Q: What does r2SCAN with a full core hole give for an O atom (neighbours Ga at 1.83 Å (which has 4 O), In at 2.08 Å (5 O), In at 2.20 Å (6 O)) in amorphous InGaO_x (In/Ga = 1/2) (quenched, defect-free, sample ID 3, 1 eV broadening applied, energy calibrant: measured ZnO peak) (remark: such values missed their lab check; a learned potential made the glass)?
A: The oxygen K-edge XAS onset (0.25 Mb cross-section threshold) is 531.89 eV, the normalized first moment of the O K-edge XAS spectrum over 528–548 eV is 538.29 eV, the E_peak (O K-edge XAS, peak 1 of 2) is 533.6 eV and the absorption peak position E_peak at the O K edge (peak 2 of 2) is 537.3 eV.

Q: What does HSE06 give for an O vacancy with 2 N in place of 2 O beside it near the interface of orthorhombic HfO2(100) on amorphous SiO2 (0.7 Å beyond interface 1, inside orthorhombic HfO2) (remark: one site in one model; involves a charge at which two N have bonded as N2 or its anion; the defect moves or rebonds away from this site)?
A: The net spin polarization N↑ − N↓ in charge state +2 is 0.00 Bohr magnetons.

Q: What does PBEsol on r2SCAN geometries give for one impact of a neutral 50 eV Ar atom on pristine Si(100) in the p(2×2) asymmetric-dimer structure (normal incidence, b = 1.31 Å and 0.90 Å to Si atoms at 0.7 Å and 1.4 Å below the top respectively, Ts = 0 K) (remark: not checked against measurements; the slab is thin for this impact; not converged with the k-mesh; one trajectory, not a mean)?
A: The residual energy change ΔE (relaxed slab and departed species at rest minus unperturbed slab and free projectile) is 6.05 eV.

Task: estimate the PBEsol result for Mn diffusion along the coincidence interface of Cu(111) with Al-terminated wurtzite AlN(0001) (lattices matched 13:9 by surface cells, in-plane rotation 13.9°, AlN lattice strained to fit by -2.2% and -2.2%) (remark: the same calculation in r2SCAN missed its lab check; an idealized interface).
Answer: Em of the Mn–vacancy complex on Cu sites, ∥ [-101] 0.85 eV and Em of the Mn–vacancy complex on Cu sites, ∥ [1-21] 0.85 eV

Q: What does r2SCAN with semicore states give for an O atom (bonded to 3 In and 1 Ga at 1.89 to 2.59 Å) in amorphous InGaO_x (In/Ga = 1/1) (quenched sample no. 5, free of defects) (remark: such values missed their lab check; a learned potential made the glass)?
A: The NQCC C_Q for ¹⁷O is -3.35 MHz.

Q: What does r2SCAN molecular dynamics give for one impact of a neutral 35 eV Ar atom on pristine amorphous Al2O3 surface (normal incidence, aimed at a point 0.1 Å from the middle of the widest gap between the top atoms, trajectory passing 0.60 Å from O 1.6 Å below the top and 1.78 Å from Al 1.7 Å below the top, slab at 0 K, at peak force on the projectile) (remark: one trajectory, not a mean; a learned potential made the glass)?
A: The F_projectile is 28.5 eV/Å, the internuclear distance between the projectile and the closest O atom is 1.59 Å, the instantaneous penetration depth of the projectile from the topmost host atom (negative above it) is 0.41 Å and the E_kin of the projectile is 19.57 eV.

Q: What does RPBE//rev-vdW-DF2 give for the reaction hfac* → CF3C(O)CC(CF3)O* + H* on Al/Cu-terminated η2-CuAl(001) (axes b < c < a) (hfac: hexafluoroacetylacetonate) (remark: a much lower path may exist)?
A: The activation energy from the adsorbed reactant is 1.67 eV.

Q: What does r2SCAN-D4//ωB97X-D3(BJ) give for gas-phase DEA to Nb(iPr)Cl4 giving NbCl4⁻ + the isopropyl radical (remark: not checked against measurements)?
A: The minimum energy thermochemically required for the reaction at 0 K is -1.06 eV.